DFT results

Task: estimate the HSE03 result for substitutional Os on the Fe site (Os_Fe) in CuAl2-type FeGe2 (substitution level 1/8).
Answer: density of states within about 0.4 eV of the Fermi level 0.246 states/eV per atom, spin polarisation near the Fermi level 29.03 %, net spin moment of the cell 16.34 μB and largest spin moment on one atom 2.933 μB

Q: What does HSE06 give for a neutral Au interstitial in Au2Zn3Sn2 in P63/mmc (42-atom cell) (remark: doubtful: a label or description may not fit the structure that was computed)?
A: The density of states within about 0.4 eV of the Fermi level is 0.277 states/eV per atom.

Q: What does r2SCAN give for substitutional Er on the Sc site (Er_Sc) in Sc2AgSi2 in #127 (substitution level 1/12)?
A: The density of states within about 0.4 eV of the Fermi level is 0.488 states/eV per atom, the spin polarisation near the Fermi level is -9.87 %, the net spin moment of the cell is 3.038 μB and the largest spin moment on one atom is 2.940 μB.

Q: What does SCAN+rVV10 give for Rh substituting for Pd in Pd3In in Pm-3m (1 in 24)?
A: The density of states within about 0.4 eV of the Fermi level is 0.754 states/eV per atom.

Q: What does HSE12s give for Mo2CrMn3 in #166 (remark: doubtful: the cell isn't fully relaxed)?
A: The density of states within about 0.4 eV of the Fermi level is 0.736 states/eV per atom.

Q: What does HSE06 give for a neutral vacancy on the C sublattice (V_C) in Hf2Rh6C in #225 (calculated in a cell of 36 atoms)?
A: The density of states within about 0.4 eV of the Fermi level is 0.484 states/eV per atom.

Task: estimate the HSE06 result for substitutional Ir on the Rh site (Ir_Rh) (11-fold site) in NbRh5Si in #123 (substitution level 1/20).
Answer: density of states within about 0.4 eV of the Fermi level 0.495 states/eV per atom

Task: estimate the AM05 result for a neutral vacancy on the Cu sublattice (V_Cu) (3-fold site) in covellite CuS in #194 (calculated in a cell of 36 atoms).
Answer: density of states within about 0.4 eV of the Fermi level 0.395 states/eV per atom

Task: estimate the r2SCAN+rVV10 result for ordered W0.25Mo0.75P1.5As0.5 in #8.
Answer: density of states within about 0.4 eV of the Fermi level 0.178 states/eV per atom

Q: What does r2SCAN give for substitutional As on the Se site (As_Se) (site 1 of 3) in Sn5TeSe5 in #2 (substitution level 1/15) (remark: doubtful: the cells may differ in a second way, such as a distortion that only some of them made, so their differences needn't come from the stated change)?
A: The density of states within about 0.4 eV of the Fermi level is 0.297 states/eV per atom.

Q: What does LDA give for substitutional Ti on the Ca site (Ti_Ca) (next to 12 Al and 4 Ca) in Ca3YAl8 in #156 (substitution level 1/9)?
A: The density of states within about 0.4 eV of the Fermi level is 0.561 states/eV per atom.

Task: estimate the HSE06 result for substitutional Mo on the W site (Mo_W) in WTi2SiC4 in #156 (substitution level 1/4).
Answer: density of states within about 0.4 eV of the Fermi level 0.251 states/eV per atom